First-principles data

compound & space group & case & functional & result \\
\hline
Mg$_{6}$N$_{2}$PSb & P4/mmm, tetragonal & uniaxial strain ∥ [110]: -3.6% & r²SCAN+D4 & strain energy E$_{s}$ 12.82 meV/atom; σ (uniaxial, tension positive) -7.654 GPa \\
Ta$_{2}$O$_{5}$ & Pmmn, orthorhombic & under biaxial strain of -1.5% in the (100) plane & CHGNet 0.3.0+D3(BJ) (machine-learned potential) & strain energy E$_{s}$ 6.833 meV/atom; average in-plane normal stress (+ tensile, − compressive) -4.942 GPa \\